Calculated properties

Calculations on the aqueous cleavage of the Si-H bond of Si(SiH3)3-H (a cluster model of silicon) by water (4 further explicit waters, in pure water, associative path) with PBE0-D3(BJ)/SMD//B3LYP-D4 (remark: this method missed its lab check) yield a ΔGRC relative to isolated reactants (T = 25 °C) of 25.9 kJ mol⁻¹, a first transition-state Gibbs energy referenced to infinitely separated reactants (silicon–oxygen bond formation and 2 hydrogen transfers, 25 °C) of 113.3 kJ mol⁻¹, a ΔGIM relative to the sum of the isolated reactants (adduct intermediate, T = 25 °C) of 115.4 kJ mol⁻¹, a TS2 free energy referenced to the infinitely separated reactants (Si–H bond rupture and 2-fold H transfer, 25 °C) of 119.1 kJ mol⁻¹ and a G_rel of the product complex (25 °C, reference: infinitely separated reactants) of -10.6 kJ mol⁻¹.
Calculations on the [B(OH)3-OSiH3]⁻ B-O bond cleaved by HF in water (cluster model of borosilicate glass) (1 M etchant, +3 explicit H2O, dissociative route) with r2SCAN-D4/SMD//B3LYP-D4 (remark: this method missed its lab check) yield a ΔGRC relative to isolated reactants (T = 25 °C) of -4.0 kJ mol⁻¹, a Gibbs energy of the first transition state relative to the separated reactants, B-O breaks, 25 °C of 14.0 kJ mol⁻¹, a ΔG(intermediate) vs. separated reactants (bond broken, site left vacant, 25 °C) of -32.2 kJ mol⁻¹, a ΔG(separated reactants → transition state 2) for forming the B–F bond at 25 °C of 4.5 kJ mol⁻¹ and a G_rel of the product complex (25 °C, reference: infinitely separated reactants) of -13.8 kJ mol⁻¹.
Calculations on the aqueous cleavage of the Si-C bond of SiF3-CH2OH (a cluster model of a low-k film, as made or after a plasma) by HF2⁻ (3 additional explicit water molecules, 1 M etchant, associative mechanism) with PBE0-D3(BJ)/SMD//B3LYP-D4 (remark: this method missed its lab check) yield a ΔGRC relative to isolated reactants (T = 25 °C) of 25.5 kJ mol⁻¹, a G_rel of the 1st intermediate (adduct, T = 25 °C, referenced to separated reactants) of -17.9 kJ mol⁻¹, a Gibbs energy change from the separated reactants to transition state 2 (formation of the Si–F bond accompanied by hydrogen transfer) at 25 °C of 10.8 kJ mol⁻¹, a ΔG(separated reactants → adduct Int2) at 25 °C of 3.3 kJ mol⁻¹, a ΔG of TS3 relative to separated reactants (Si–C bond breaking, H transfer, 25 °C) of 94.5 kJ mol⁻¹ and a G_rel of the product complex (25 °C, reference: infinitely separated reactants) of -118.5 kJ mol⁻¹.
Calculations on the aqueous oxidation of the Ge-Ge bond of GeH-Ge at a corner of a ten-atom cage cut from germanium and capped with H, as on a (111) face (a cluster model of germanium) by HO2⁻ (3 further explicit waters, etchant at 1 mol/L, multistep oxidation) with ωB97M-V/C-PCM//B3LYP-D4 (remark: this method missed its lab check) yield a ΔGRC relative to isolated reactants (T = 25 °C) of 35.5 kJ mol⁻¹, a free energy ΔG_int at 25 °C of the reaction intermediate prior to bond scission relative to the free reactants of 94.1 kJ mol⁻¹, a Gibbs free energy change from the separate reactants to transition state 2 (Ge–O bond formation, Ge–Ge and O–O bond rupture, H transfer) at 25 °C of 107.9 kJ mol⁻¹ and a G_rel of the product complex (25 °C, reference: infinitely separated reactants) of -277.5 kJ mol⁻¹.
With LC-ωPBE-D3(BJ)/SMD//B3LYP-D4, we obtain for the aqueous TaO(OH)2-OTaO(OH)2 + OH⁻ reaction (Ta–O cleavage, Ta2O5 cluster model) (1 M etchant, +3 explicit H2O, hydrolytic cleavage) (remark: this method missed its lab check; includes the metal's uptake of water; the metal may hold too few waters; forms with a further bridge, which can be much lower, were left out) a ΔGRC relative to isolated reactants (T = 25 °C) of -137.7 kJ mol⁻¹, a Gibbs free energy of activation for Ta–O bond cleavage at 25 °C relative to the separated reactants of -84.8 kJ mol⁻¹ and a G_rel of the product complex (25 °C, reference: infinitely separated reactants) of -90.6 kJ mol⁻¹.
With LC-ωPBE-D3(BJ)/SMD//B3LYP-D4, we obtain for the aqueous reaction of water with the SiGe model cluster SiH2(GeH3)-GeH3 that breaks the Si–Ge bond (pure water, 4 explicit water molecules added, direct reaction, no adduct formed) (remark: this method missed its lab check) a ΔGRC relative to isolated reactants (T = 25 °C) of 20.7 kJ mol⁻¹, a G_rel(TS1) for Si-O formation, Si-Ge scission and H transfer (T = 25 °C, separated reactants = 0) of 138.0 kJ mol⁻¹, a ΔG(separated reactants → intermediate) at 25 °C, with the bond cleaved and a new substituent on the central atom of 114.8 kJ mol⁻¹, a ΔG‡ of TS2 (2 H transfers) measured from the separated reactants at 25 °C of 116.8 kJ mol⁻¹ and a G_rel of the product complex (25 °C, reference: infinitely separated reactants) of -22.4 kJ mol⁻¹.
Calculations on Si–N bond cleavage in Si(CH3)2(NH2)-NHSiH3 (a cluster model of SiCN) by aqueous F⁻ in the presence of NH4⁺ (associative route in 1 M pre-associated etchant with 3 extra explicit solvent waters) with ωB97M-V/SMD//B3LYP-D4 (remark: this method missed its lab check) yield a ΔGRC relative to isolated reactants (T = 25 °C) of 18.8 kJ mol⁻¹, a ΔG at 25 °C from the separated reactants to the first transition state (Si–F bond formation with hydrogen transfer) of 66.5 kJ mol⁻¹, a ΔGIM relative to the sum of the isolated reactants (adduct intermediate, T = 25 °C) of 36.1 kJ mol⁻¹ and a G_rel of the product complex (25 °C, reference: infinitely separated reactants) of -24.3 kJ mol⁻¹.
Calculations on the aqueous cleavage of the Si-Si bond of SiH-Si at a corner of a ten-atom cage cut from silicon and capped with H, as on a (111) face (a cluster model of silicon) by F⁻ with NH4⁺ (3 further explicit waters, etchant at 1 mol/L, its parts already together, direct path with no adduct) with ωB97M-V/C-PCM//B3LYP-D4 (remark: this method missed its lab check) yield a ΔGRC relative to isolated reactants (T = 25 °C) of 38.3 kJ mol⁻¹, a ΔG(separated reactants → intermediate) at 25 °C, with the bond cleaved and a new substituent on the central atom of 95.2 kJ mol⁻¹, a Gibbs energy change from the separated reactants to transition state 2 (formation of the Si–O bond accompanied by hydrogen transfer) at 25 °C of 111.8 kJ mol⁻¹ and a G_rel of the product complex (25 °C, reference: infinitely separated reactants) of -4.9 kJ mol⁻¹.
Calculations on the aqueous cleavage of the Si-O bond of SiF3-OZr(OH)3 (a cluster model of a silicate of Zr) by H3PO4 (3 further explicit waters, etchant at 1 mol/L, associative path) with PBE0-D3(BJ)/SMD//B3LYP-D4 (remark: this method missed its lab check; includes the metal's uptake of water; the metal may hold too few waters; forms with a further bridge, which can be much lower, were left out) yield a ΔGRC relative to isolated reactants (T = 25 °C) of -42.9 kJ mol⁻¹, a free energy of the Si–O bond-forming transition state TS1 relative to the isolated reactants at 25 °C of -5.4 kJ mol⁻¹, a G_rel of the 1st intermediate (adduct, T = 25 °C, referenced to separated reactants) of -44.4 kJ mol⁻¹, a ΔG‡ of TS2 (2 H transfers) measured from the separated reactants at 25 °C of -7.6 kJ mol⁻¹, a ΔG(separated reactants → adduct Int2) at 25 °C of -18.7 kJ mol⁻¹ and a G_rel of the product complex (25 °C, reference: infinitely separated reactants) of 8.0 kJ mol⁻¹.
With PBE0-D3(BJ)/SMD//B3LYP-D4, we obtain for the aqueous cleavage of the Ti-O bond of TiF3-OTi(OH)3 (a cluster model of TiO2) by acid hydrolysis with H3O⁺ (3 further explicit waters, etchant at 1 mol/L, hydrolysis) (remark: this method missed its lab check; includes the metal's uptake of water; the metal may hold too few waters; forms with a further bridge, which can be much lower, were left out) a ΔGRC relative to isolated reactants (T = 25 °C) of -23.8 kJ mol⁻¹, a Gibbs free energy of activation for Ti–O bond cleavage at 25 °C relative to the separated reactants of 28.1 kJ mol⁻¹ and a G_rel of the product complex (25 °C, reference: infinitely separated reactants) of 11.9 kJ mol⁻¹.